Formula, Symmetry, System, Functional, Remark, Result
CoSi, P213, "freestanding 1.75-nm-thick (100)-oriented thin film, 32-atomic-layer slab, Co/Si termination on both sides, each cleaved 0.87 Å above the next Co/Si layer, in-plane current along the less conductive <100> direction at 300 K", DFT-r2SCAN, "not checked against measurements; magnetic here, unlike the bulk, perhaps spuriously; functionals differ widely on its moments", "ballistic-limit G/W 3.25 G₀/nm; area-normalized ballistic conductance 0.144 ×10¹⁵ S/m²; bulk-normalized ballistic conductance per area 2.19; conductivity ratio σ/σ_bulk assuming equal, constant relaxation times 2.17; G↑/(G↑ + G↓) in the ballistic limit (↑ = majority spin) 43 %"
"freestanding (101)-oriented ZrO2 thin film 8 cation layers thick, cut from the ferroelectric orthorhombic Pca2_1 phase", -, "polarized along c, with NH2⁻ and H⁺ bound to the positive and negative surfaces respectively, each at a coverage of 1 per 37 Å²", one-shot HSE06 on r2SCAN+rVV10 orbitals and geometries, not checked against measurements; sensitive to the arrangement of H; the k-mesh can miss a band edge, ionization potential (IP) on the positive-polarization side 6.83 eV; ionization potential of the negatively polarized surface 6.65 eV; E_vac − E_CBM at the positive polar face 1.77 eV; E_vac − E_CBM at the negative polar face 1.59 eV; theoretical bandgap (counting any surface states) 5.0 eV
elementary step AlH(CH3)2* + TiF4* → AlH(CH3)2F* + TiF3* on Al-terminated Al3Ti(110), -, -, harmonic transition-state theory on RPBE//rev-vdW-DF2, -, "log10 of the forward rate constant in site⁻¹ s⁻¹ at 200 °C and unit coverages 4.8; log10 of the forward rate constant in site⁻¹ s⁻¹ at 300 °C and unit coverages 6.4; log10 of the forward rate constant in site⁻¹ s⁻¹ at 400 °C and unit coverages 7.5; log₁₀(k_−1/s⁻¹), reverse step, per site with θ = 1 for each reacting adsorbate, T = 300 °C 6.9"
amorphous indium gallium oxide with an atomic In:Ga ratio of 1:1, -, "Ga atom (bonded to 5 O; 3.87 Å from the defect) at an O vacancy holding two H (charge 0; as two H on metals; the missing O was bonded to 1 In and 2 Ga; nearest metals Ga at 1.9 Å, Ga at 2.0 Å, In at 2.2 Å, In at 3.2 Å and Ga at 3.2 Å)", LAK on r2SCAN geometries, such values missed their lab check; a learned potential made the glass, ⁷¹Ga QCC (C_Q) 33.5 MHz
(CH3)2NNH2 adsorbed on Ru(0001) precovered with 1.3 dmbd per nm², -, "1.59 nm² cell, dmbd: 2,3-dimethylbutadiene", RPBE//rev-vdW-DF2, the same calculation in rev-vdW-DF2 missed its lab check on clean surfaces; the clean surface's cell may differ in width, ΔE_ads relative to the clean surface (positive = weaker adsorption) 0.36 eV
Hf(cyclo[CCHCHCHCH])Cl3 adsorbed on Si-terminated HfSi(210) (axes b < c < a), -, -, RPBE//rev-vdW-DF2, the same calculation in rev-vdW-DF2 missed its lab check, "formation energy relative to Hf(s), CH4(g), HCl(g) and H2(g) 1.40 eV"
a free-standing (001) film of 6 cation layers cut from polar orthorhombic (Pca21) HfO2, -, "polar axis c, 1×2 cell, with 2 × (OH⁻ added on the positive face and H⁺ added on the negative face), doped with 2 Al for Hf and 1 O vacancy per 52 Å² cell, dopants in the outermost cation layer at the polarization's positive face", r2SCAN+rVV10, this method missed its lab check; includes a lasting rearrangement of the host; the doped film is only metastable with the dopants in the middle, dopant segregation energy referenced to the central layers of the film (negative values favour segregation) -0.883 eV per Al
SiO2-capped Si0.75Ge0.25(110) pseudomorphically strained to silicon, -, O atom (bonded to 2 Si at 1.61 to 1.62 Å with an angle of 153°; 2.5 Å from the defect's centre; 4.9 Å into the amorphous SiO2 from the interface) at an O vacancy (charge 0; 5.5 Å into the amorphous SiO2 from the interface) in a stack, r2SCAN ΔSCF on HSE06 geometries, atoms' shifts narrowly missed their lab check; one small model of the interface, ΔBE(O 1s) vs. the interior mean of defect-free amorphous SiO2 -0.10 eV
Pd on free-standing pristine graphene under +2% biaxial strain (tensile), -, at the relaxed adatom position, r2SCAN+rVV10, -, Bader charge on the Pd atom 0.21 e; atomic moment of palladium by Hirshfeld analysis 0.00 Bohr magnetons; net spin magnetization 0 Bohr magnetons; d_min(Pd–C) 2.15 Å
Ti2CN, I41/amd, "vacancy-mediated tungsten diffusion, ordered-alloy cell, substitutional defect at Ti as a complex with a Ti monovacancy", PBEsol on r2SCAN geometries, not checked against measurements, solute–vacancy binding energy (positive = attractive) 0.45 eV
free pair of neutral tungsten and gold atoms, -, "vs. Ecm, classical scattering on the repulsive part of V(r), lowest state found", scalar-relativistic Hartree-Fock, not checked against measurements, momentum-transfer cross section at 100 eV 5.57 Å²; momentum-transfer cross section at 300 eV 3.69 Å²; momentum-transfer cross section at 1000 eV 2.22 Å²; momentum-transfer cross section at 3000 eV 1.31 Å²
a-SiCN:H with 39 at.% H (modeled as Si36N22C28H54), -, "reaction Si-CH3 + HF → Si-F + CH4 of one molecule with one Si-CH3 bond, for one typical 1.87 Å bond joining the target Si (neighbors: 1 H, 3 C) to the leaving C (neighbors: 3 H, 1 Si, angles to this bond 105°, 113° and 114°)", rev-vdW-DF2 on r2SCAN+rVV10 geometries, the same calculation in r2SCAN+rVV10 missed its lab check on reaction energies; the glass is a bond-switching model, "ΔEr (free gas + empty glass → reacted glass + free gaseous byproduct, < 0 if favorable) -1.53 eV"
the Nb adatom on Si-terminated C40 NbSi2(10-10), -, top atoms shifted to the lowest form found in the cut's own cell, DFT-r2SCAN, this method missed its lab check on pure metals' adatoms; its lowest form is Nb on Si's site plus Si adatom; a lower path may exist; may not be converged with the cell's size; uses lower magnetic states in which it wasn't relaxed, "migration barrier parallel to [010] 1.71 eV; effective diffusion barrier along [010], formation energy plus migration barrier, stoichiometric crystal at 300 °C 3.22 eV; ETS − E(unreconstructed defect) for migration along [010] 1.26 eV"
"SiMe3(OEt) adsorbed on bare θ-TaN(0001), ending in Ta", -, associative (non-dissociative) adsorption at 1.12 nm⁻², r2SCAN+rVV10, "the surface is metastable, as it has a lower form; at best metastable, as a reacted form is lower in r2SCAN+rVV10", "Bader charge on the adsorbate (net, positive for electron loss) -0.49 e; change in surface work function due to the adsorbate -1.58 eV"
gaseous MoO2(OMe)⁻, -, "singlet, anion of: methoxodioxomolybdenum", B2GP-PLYP-D3(BJ)//ωB97X-D3(BJ), -, ΔE(singlet → triplet) excluding zero-point energy 0.34 eV
amorphous SiO2 with 4.1 OH per 100 Å² of surface, -, "reaction O-[C3H9Si]* + MoO2Cl2 → O-MoO2Cl* + [C3H9Si]Cl at a full inhibitor layer of (dimethylamino)trimethylsilane (bound by SiMe3(NMe2) + H* → SiC3H9* + C2H7N; 2.8 per nm²), less one molecule per cell,, supercell area 1.45 nm², p_gas = 10 Pa", transition-state theory on rev-vdW-DF2//r2SCAN+rVV10, not checked against measurements; one patch of a glass that a learned potential made; the slab has a lower form; with estimated vibrations, log10 of the rate constant from the adsorbed state in s⁻¹ at 400 °C 1.7